Computed values

compound, symmetry, theory, result
Hf3NbSn2, Amm2, TM, DOS within ~0.4 eV of EF 0.758 states/eV per atom; energy relative to the composition-weighted average of Nb₂Sn and Hf₂Sn in their I4/mmm forms 25.57 meV per atom
orthorhombic PdCd₂Ga, Fmmm, HSE, DOS within ~0.4 eV of EF 0.263 states/eV per atom; Γ-point frequency of the computational cell's topmost phonon branch 186.7 cm-1
monoclinic Ta₅Au, P2/m, r²SCAN, DOS within ~0.4 eV of EF 0.889 states/eV per atom
Ca2AgAu5Ga4, Immm, r²SCAN, DOS within ~0.4 eV of EF 0.324 states/eV per atom; Γ-point frequency of the computational cell's topmost phonon branch 227.0 cm-1; energy relative to the composition-weighted average of CaAg₃Ga₂ and CaAu₃Ga₂ in their Cmmm forms -12.96 meV per atom